Computed values

formula; space group; system; method; result; experiment
tetragonal Hg4TeSeS2; I-42m; -; r2SCAN+rVV10; "particle elongation (Gibbs–Wulff construction) 1; flatness of the Wulff construction 1.241; surface area fraction of the dominant form on the equilibrium crystal shape 41 %; average surface energy of the equilibrium crystal shape 0.29 J m⁻²; energy of formation of a 5 nm nanocrystal -0.116 eV per atom; Wadell sphericity of the Wulff polyhedron 0.94"; -
CdSb2; I4122; interstitial N; the study of a defect (r2SCAN+rVV10, against HSE06's band edges); "ΔHf of the defect at EF = E_VBM + Eg/2 in its most favorable growth limit 2.72 eV; formation energy of the interstitial with the Fermi level at midgap, referenced to the pure element 1.69 eV"; -
tetragonal AgZn2InS4; I-4; -; DD-r2SCANH with spin-orbit coupling; calculated band gap 2.52 eV; Ag0.5In0.5ZnS2 (alloy): optical gap = 1.95 eV (solid solution of ZnS and AgInS2)
hexagonal PbY4N3; P6_3/mmc; -; DFT-r2SCAN; "shear modulus μ 81 GPa; Young modulus 198 GPa"; -